First-principles data

gaseous Ru(CO)(PH3), name: carbonyl(phosphine)ruthenium / binary-encounter-Bethe (BEB) theory on Hartree-Fock orbitals with an ωB97M-V threshold (remark: not checked against measurements; Hartree-Fock's electronic state may differ from DFT's; a ground state's spin is unsure) / electron-impact ionisation rate coefficient for Maxwellian electrons at kT = 2 eV 1e-15 m³/s / electron-impact ionisation rate coefficient for Maxwellian electrons at kT = 3 eV 5.5e-15 m³/s / electron-impact ionisation rate coefficient for Maxwellian electrons at kT = 5 eV 2.6e-14 m³/s / electron-impact ionisation rate coefficient for Maxwellian electrons at kT = 10 eV 1.1e-13 m³/s
interfacial Al at coincident Mo(110)/TiN(001), one solute atom per 0.84 nm², with TiN strained -1.9% and -4.1% to fit a 12:10 surface-cell match at 26.2° rotation / RPBE (remark: not checked against measurements; an idealized interface, with no sites tried inside the TiN) / minimum segregation energy over all sites, relative to a substitutional site in bulk Mo (negative if bound) -0.01 eV
H/Si(100)-(2×1) at one H per dimer atom, reaction Hf(NEtMe)4 → Hf(NEtMe)3* + NEtMe* (opening one of the surface's Si-Si bonds; Hf(NEtMe)4 = tetrakis(ethylmethylamido)hafnium), 1.18 nm² supercell, gas pressure 10 Pa / transition-state theory on ωB97M-V//r2SCAN+rVV10 (remark: r2SCAN+rVV10 missed its lab check on sticking probabilities; crowded by its periodic images; with estimated vibrations) / log10 of the forward rate constant from the adsorbed state (s⁻¹) at 250 °C 0.2
the reaction SiH2I2* → SiH2I* + I* on Si-terminated tetragonal MoSi2(112) precovered with 12.1 O per nm², 1.24 nm² cell / harmonic transition-state theory on rev-vdW-DF2 (remark: this method missed its lab check on clean surfaces' barriers; the layer has a lower arrangement that the search missed; the barrier may be too high, as the path starts above the reactants' lowest state; the surface itself rearranges; the layer rearranges into a higher form than its reference, and a lower one may exist; may include a further rebuilding of the surface) / log10 γ (reaction probability per gas-phase collision with the surface, no blocking by the layer, 300 °C) -29.4
monoclinic zirconia [P21/c], La_Zr defect, charge state -1 / r2SCAN meta-GGA (remark: such values missed their lab check) / initial-state O 1s BE shift vs. pristine bulk (one atom, 2.2 Å from defect center) -0.39 eV / initial-state O 1s core-level binding-energy shift relative to the perfect crystal (single atom 2.3 Å from the defect center, lower value of the 2 inequivalent sites at that distance) -0.52 eV / O 1s BE(defective) − BE(pristine), initial state only, single atom, higher-valued of 2 kinds of site at 2.3 Å from the defect centre -0.33 eV / initial-state O 1s core-level binding energy shift relative to the pristine crystal, averaged over 3 atoms at 2.4 Å from the defect center (lower value of 2 inequivalent site types at that distance) -0.41 eV / O 1s BE(defective) − BE(pristine), initial state only, single atom, higher-valued of 2 kinds of site at 2.4 Å from the defect centre -0.26 eV / initial-state O 1s BE shift vs. pristine bulk (one atom, 3.6 Å from defect center) -0.09 eV
the reaction NCCN* → CCN* + N* on Ir(111) / rev-vdW-DF2 (remark: not checked against measurements) / reaction energy with each species adsorbed separately -1.13 eV
Si–Ge bond oxidation by peracetic acid in water (SiH2(OH)–Ge(GeH3)3 cluster model of SiGe), 1 M etchant, +3 explicit H2O, multi-step oxidation / r2SCAN-D4/SMD//B3LYP-D4 (remark: this method missed its lab check) / free energy of the pre-reaction complex with respect to the isolated reactants at 25 °C 15.9 kJ/mol / Gibbs free energy of the first intermediate (adduct) relative to the separated reactants at 25 °C 56.1 kJ/mol / ΔG of the second intermediate vs. separated reactants (adduct, 25 °C) 33.6 kJ/mol / Gibbs energy of the third transition state relative to the separated reactants (Si-O forms, Ge-O forms, Si-Ge breaks and O-O breaks, 25 °C) 34.4 kJ/mol / relative free energy of the product complex (PC) at 25 °C, with the sum of the isolated reactants set to zero -417.2 kJ/mol
Ge in place of one Si atom 0.4 Å below the Si-terminated ZrSi2(021) surface, axes c < a < b / RPBE on rescaled rev-vdW-DF2 geometries (remark: the same calculation in rev-vdW-DF2 missed its lab check on pure metals) / substitution energy of Ge for Si relative to bulk Ge and bulk Si -0.31 eV / impurity segregation energy, E(this site) − E(same site type 5.3 Å deep) -0.43 eV
non-polar Pbcn phase of Hf0.5Zr0.5O2 with 12.5% of the cations replaced by Ga and 12.5% by Ta, zero pressure, one Hf12Zr12Ga4Ta4O64 SQS / DFT (PBEsol) (remark: not checked against measurements) / computed energy band gap (counting any defect levels) 3.65 eV
an isolated pair of neutral Ar and Tc atoms, lowest electronic state found, head-on collision, by centre-of-mass energy / scalar-relativistic PBE0 (remark: not checked against measurements) / distance of closest approach r_0 at E = 1000 eV 0.560 Å / distance of closest approach r_0 at E = 3000 eV 0.383 Å
yttrium monosilicide (YSi) [Cmcm], Si_i defect / r2SCAN + transition-state theory with r2SCAN vibrations (remark: this method missed its lab check on diffusion in compounds; a lower path may exist) / log10 of the defect diffusion coefficient along the a axis in cm²/s at 300 °C -12.5
Ru (0001), bare, reaction [C6H15O3Si]* + Ru(PhEt)(Et-chd) → [C6H15O3Si]Ru(PhEt)* + Et-chd (Ru(PhEt)(Et-chd) = (1-ethyl-1,4-cyclohexadiene)(ethylbenzene)ruthenium) at a full inhibitor layer of trimethoxy(propyl)silane (bound by Si(nPr)(OMe)3 → SiC6H15O3* + ½ H2; 1.9 per nm²), in-plane cell area 1.57 nm² / rev-vdW-DF2//r2SCAN+rVV10 (remark: not checked against measurements; a spectator ligand has slipped on or left its metal) / reaction energy from the separated reactants to the separated products 2.15 eV
hcp rhenium [P63/mmc] / RPBE + Boltzmann transport (remark: the phonons aren't converged; the lattice has imaginary phonons at 295 K in one or more functionals) / electron mean free path λ along a at 295 K, from the ρλ product and the phonon-limited resistivity 4.36 nm / electron mean free path λ along c at 295 K, from the ρλ product and the phonon-limited resistivity 3.96 nm / current-weighted electron mean free path along the a axis at 295 K 4.99 nm / current-weighted average electronic mean free path in the c direction at 295 K 5.07 nm
amorphous In-Ga-Zn-O (In:Ga:Zn = 2:2:1), In atom (bonded to 5 O; 2.78 Å from the defect) at interstitial H (charge -1; as a hydroxyl; nearest metals In at 2.6 Å, In at 2.6 Å, In at 2.8 Å, Zn at 3.1 Å and In at 3.2 Å) / LAK on r2SCAN geometries (remark: such values missed their lab check, which had only other elements; a learned potential made the glass; metals trap two of the electrons, and in HSE06 such forms are almost never as stable as charge +1; includes a lasting rearrangement of the glass) / nuclear quadrupole interaction constant C_Q(¹¹⁵In) 71 MHz
gaseous Mo(CO)4(PH3), name: tetracarbonyl(phosphine)molybdenum / ωB97M-V//ωB97X-D3(BJ) (remark: not checked against measurements) / IP_vert 7.69 eV / vertical electron affinity (VEA) 1.25 eV / EA (adiabatic) 1.42 eV / first VDE of the corresponding monoanion 1.74 eV
decomposition of surface-bound BH2Cl to surface-bound BH2 and chlorine adatom on Mo(111) / optB88-vdW//rev-vdW-DF2 (remark: not checked against measurements) / reaction energy with each species adsorbed separately -1.05 eV